Simulation summary

Q: What does HSE06 give for Hf on Si's site next to interstitial O in α-quartz SiO2 (P3221) (in its lowest form at each charge) (remark: depends on the cell's size; not checked against measurements)?
A: The shift of the defect formation energy on -1.5% hydrostatic volume change, q = -2, Fermi level pinned at the valence band maximum is 150 meV, the shift of the defect formation energy on +1.5% hydrostatic volume change, q = -2, Fermi level pinned at the valence band maximum is -147 meV, the ΔE_form (-2% biaxial strain, (001) plane, q = -2, E_F at VBM) is 514 meV, the ΔE_form (+2% biaxial strain, (001) plane, q = -2, E_F at VBM) is -527 meV, the E_form(ε = -1%) − E_form(ε = 0), uniaxial σ ∥ [100], q = -2, E_F = E_V, lowest-energy orientation is 104 meV and the E_form(ε = +1%) − E_form(ε = 0), uniaxial σ ∥ [100], q = -2, E_F = E_V, lowest-energy orientation is -172 meV.

Task: estimate the HSE06 result for Zr on Ga's site in zinc-blende GaAs (F-43m) (in its lowest form at each charge).
Answer: shift of the defect formation energy on -1.5% hydrostatic volume change, q = +1, Fermi level pinned at the valence band maximum 98 meV, shift of the defect formation energy on +1.5% hydrostatic volume change, q = +1, Fermi level pinned at the valence band maximum -94 meV, ΔE_f at -2% biaxial strain in the (001) plane, lowest-energy defect orientation, q = +1, E_F = E_VBM 215 meV, ΔE_f at +2% biaxial strain in the (001) plane, lowest-energy defect orientation, q = +1, E_F = E_VBM -18 meV, E_form(ε = -1%) − E_form(ε = 0), uniaxial σ ∥ [110], q = +1, E_F = E_V, lowest-energy orientation 92 meV and E_form(ε = +1%) − E_form(ε = 0), uniaxial σ ∥ [110], q = +1, E_F = E_V, lowest-energy orientation -5 meV